A neutral Zn vacancy in CuZn2P2O8 in P-1 (26-atom cell, from the pure elements) was studied in r2SCAN+D4 (remark: doubtful: it includes the strain energy of another functional's geometry), where its formation energy equals 6.04 eV.
Within PBEsol+DMFT, Ta2Fe3Co in R-3m, No. 166 is found to have a largest paramagnetic-state d-shell local moment at long times of 0.816 μ_B and a largest instantaneous d-shell magnetic moment of 1.984 μ_B.
The (11-20) surface plane of PbVAsO6 in P312, No. 149 (10.0 Å slab) was studied in DFT (LDA), where its calculated band gap equals 1.48 eV.
Within r2SCAN+rVV10, the (110) surface plane of TiAuAl in I4mm, No. 107 (4.1 Å slab) (remark: doubtful: it includes the strain energy of another functional's geometry) is found to have a surface energy γ of 1.73 J/m^2.
Within r2SCAN+rVV10, the neutral point defect Vac_Mg (next to 12 Mg) in Mg14SiSb in P-6m2, No. 187 (simulation box of 32 atoms) is found to have an average DOS within approximately ±0.4 eV of the Fermi level of 0.363 states/eV per atom.
HgZn2SSe2 in Cm was studied in DFT-PBEsol, where its length of lattice vector a equals 6.957 Å, its lattice parameter b equals 4.018 Å, its c-axis length equals 10.01 Å, its ρ equals 6.187 g/cc, its ⟨dNN⟩ equals 2.423 Å and its mean nearest-neighbour (NN) distance of selenium for a coordination number of 4 equals 2.528 Å.
Within DFT-PBEsol, the neutral point defect Gd_Pd in GdPd2O4 in I4_1/a, No. 88 (simulation box of 28 atoms) is found to have an average DOS within approximately ±0.4 eV of the Fermi level of 0.493 states/eV per atom, a spin polarisation in the vicinity of the Fermi level of 16.56 %, a M_tot per cell of 33.76 μ_B and a maximum atom-resolved spin moment of 6.847 μ_B.
Au substituting for Mg (4-fold site) in Mg2TiO4 in P4122 (1 in 8) was studied in DFT (LDA) (remark: doubtful: it includes the strain energy of another functional's geometry), where its ΔE_sub equals 7.64 eV.